First-principles data

At the r2SCAN with HSE06 band edges level, IrSn on 6H-SiC(000-1) (remark: this method failed its lab check) shows an electron barrier of 1.60 eV and a hole barrier of 1.31 eV.
At the r2SCAN+rVV10 with HSE06 band edges level, Pd(001) on NaTaO3(001) (orthorhombic perovskite structure) shows an electron barrier of 0.90 eV.
At the r2SCAN+rVV10 with HSE06 band edges level, the single-layer germanium monosulfide/ruthenium (10-11) interface (remark: the sheet didn't stay whole; this method failed a lab check: a barrier's change between two contacts, against spectra) shows an electron barrier of 0.802 eV and a hole barrier of 1.598 eV.
According to r2SCAN with HSE06 band edges, a film of TiRe on 4H-SiC (000-1) (remark: this method failed its lab check) has an electron barrier of 1.22 eV and a hole barrier of 1.91 eV.
According to r2SCAN+rVV10 with HSE06 band edges, a Fd-3m ZrW2 (100) contact to Cmcm indium(I) iodide (010) (remark: this method failed a lab check: a barrier's change between two metals on one substrate) has an electron barrier of 0.45 eV and a hole barrier of 0.97 eV.
At the r2SCAN+rVV10 with HSE06 band edges level, a Fm-3m copper (111) contact to C2/m lutetium pyrosilicate (110) (remark: this method failed a lab check: a barrier's change between two metals on one substrate) shows an electron barrier of 2.35 eV and a hole barrier of 4.37 eV.
At the r2SCAN+rVV10 with HSE06 band edges level, a Fm-3m neodymium monoselenide (100) contact to P-4m2 InGaAs2 (001) [zincblende (100)] (remark: this method failed a lab check: a barrier's change between two metals on one substrate; 4f levels left out) shows an electron barrier of -0.50 eV and a hole barrier of 1.06 eV.
At the r2SCAN+rVV10 with HSE06 band edges level, tantalum (110) on zircon-structured hafnium silicate (100) shows an electron barrier of 2.45 eV.
At the r2SCAN with HSE06 band edges level, a film of AuCu3 on gallium phosphide (100) (remark: this method failed its lab check) shows an electron barrier of 1.31 eV and a hole barrier of 0.92 eV.
At the r2SCAN+rVV10 with HSE06 band edges level, a P4/mmm FeNi (101) contact to P-3m1 SrMg2Bi2 (0001) (remark: this method failed a lab check: a barrier's change between two metals on one substrate) shows an electron barrier of 0.39 eV.
According to r2SCAN+rVV10 with HSE06 band edges, a P-62m tantalum nitride (10-11) contact to R-3m RbSmO2 (10-14) (remark: this method failed a lab check: a barrier's change between two metals on one substrate; 4f levels left out) has an electron barrier of 0.66 eV and a hole barrier of 4.22 eV.
At the r2SCAN with HSE06 band edges level, a film of europium on beryllium telluride (110) (remark: this method failed a lab check: a barrier's change between two contacts on one III–V crystal; this method failed a lab check: a barrier's change between two nitrides or other such compounds on Si or Ge) shows an electron barrier of 1.17 eV and a hole barrier of 1.24 eV.
According to r2SCAN with hybrid band edges, amorphous Al0.5Zr0.5O1.5N0.17 on GaN (remark: a learned potential made the glass; this method failed a lab check: barrier for electrons) has an electron barrier of 1.682 eV.
At the r2SCAN+rVV10 with HSE06 band edges level, an Im-3m vanadium (110) contact to P4_2/nmc hafnium oxide (100) (remark: this method failed a lab check: a barrier's change between two metals on one substrate) shows an electron barrier of 1.18 eV and a hole barrier of 5.13 eV.
According to r2SCAN with HSE06 band edges, a film of C49-TiSi2 on silicon (111), with segregated Al (remark: this method failed its lab check) has an electron barrier of 0.47 eV and a hole barrier of 0.65 eV.
At the r2SCAN with HSE06 band edges level, a film of Nb4N5 on InGaP2 (001) (remark: this method failed its lab check) shows an electron barrier of 0.93 eV and a hole barrier of 0.80 eV.
According to r2SCAN with HSE06 band edges, a film of diiridium phosphide on SiGe (100) (remark: this method failed its lab check) has an electron barrier of 0.53 eV and a hole barrier of 0.50 eV.
At the r2SCAN+rVV10 with HSE06 band edges level, a P6_3/mmc chromium aluminum carbide (0001) contact to R3m indium monoselenide (0001) (remark: this method failed a lab check: a barrier's change between two metals on one substrate) shows an electron barrier of 0.73 eV and a hole barrier of 0.39 eV.
According to r2SCAN with HSE06 band edges, VPd2 on 3C-SiC(110) (remark: this method failed its lab check) has an electron barrier of 0.58 eV and a hole barrier of 1.64 eV.
According to r2SCAN+rVV10 with HSE06 band edges, a Fd-3m ZrMo2 (111) contact to P6_3/mmc molybdenum disulfide (0001) (remark: this method failed a lab check: a barrier's change between two metals on one substrate) has an electron barrier of 0.70 eV and a hole barrier of 0.75 eV.
At the r2SCAN+rVV10 with HSE06 band edges level, monolayer α-In2Se3 (octahedral In down) on Td-WTe2 (remark: this method failed a lab check: a barrier's change between two contacts, against spectra) shows an electron barrier of -0.143 eV and a hole barrier of 1.68 eV.
At the r2SCAN+rVV10 with HSE06 band edges level, P63/mmc Nb2AlC(0001) on Fm-3m CaF2(110) (remark: this method failed a lab check: a barrier's change between two metals on one substrate) shows an electron barrier of 2.88 eV and a hole barrier of 6.62 eV.
At the r2SCAN+rVV10 with HSE06 band edges level, a P6_3/mmc ruthenium (10-11) contact to P2_1/m hafnium triselenide (001) (remark: this method failed a lab check: a barrier's change between two metals on one substrate) shows an electron barrier of 0.15 eV and a hole barrier of 0.68 eV.
According to r2SCAN+rVV10 with HSE06 band edges, monolayer GeS on Ag(111) (remark: this method failed a lab check: a barrier's change between two contacts, against spectra) has an electron barrier of 0.903 eV and a hole barrier of 1.496 eV.
According to r2SCAN+rVV10 with HSE06 band edges, bismuth (0001) on thortveitite-structured scandium disilicate (110) has an electron barrier of 2.15 eV.
At the r2SCAN level, C_Si at the A-type CoSi2/Si(111) interface (1.95 x 10^14 cm^-2) (remark: another sort of site lies lower; a lone dopant may differ; an idealized interface; this method failed its lab check) shows an electron barrier of 0.25 eV and a hole barrier of 0.52 eV.
At the r2SCAN with hybrid band edges level, a gallium oxide gate dielectric on germanium (remark: a learned potential made the glass; this method failed its lab check) shows an electron barrier of 0.398 eV and a hole barrier of 3.67 eV.
According to r2SCAN with HSE06 band edges, a film of diruthenium phosphide on silicon (110) (remark: this method failed its lab check) has an electron barrier of 0.58 eV and a hole barrier of 0.54 eV.
At the r2SCAN+rVV10 with HSE06 band edges level, the single-layer zirconium disulfide/1T-TaSe2 interface (remark: this method failed a lab check: a barrier's change between two contacts, against spectra) shows an electron barrier of 0.287 eV and a hole barrier of 1.699 eV.
At the r2SCAN with HSE06 band edges level, a film of Zr2Rh on indium phosphide (100) (remark: this method failed its lab check) shows an electron barrier of 0.29 eV and a hole barrier of 1.04 eV.
According to r2SCAN+rVV10 with HSE06 band edges, titanium nitride (001) on fluorite-structured calcium fluoride (111) has an electron barrier of 2.20 eV.
At the r2SCAN+rVV10 with HSE06 band edges level, a Pnma dinickel silicide (001) contact to P4_2/mnm iron trigallide (101) (remark: this method failed a lab check: a barrier's change between two metals on one substrate) shows an electron barrier of 0.52 eV and a hole barrier of 0.41 eV.